In2GaAlN4 (P3m1), +1.6% biaxial strain in the (0001) plane | WC | theoretical direct band gap 0.510 eV
BiKF4 (#65), using the AgBiF4 cell parameters | HSEsol | theoretical direct band gap 5.187 eV
trigonal ordered Hg$_{0.5}$Zn$_{0.5}$Se (P3m1, trigonal), (10$\bar{1}$0)-plane biaxial strain: +1.6% | HSE06 | theoretical direct band gap 0.621 eV
hexagonal PbSi$_4$C$_7$ (P$\bar{6}$, hexagonal), at a pressure of 3 GPa | HSE06@PBE (remark: doubtful: the step to a band edge, which was taken from another method's bands, may not hold here) | theoretical direct band gap 0.817 eV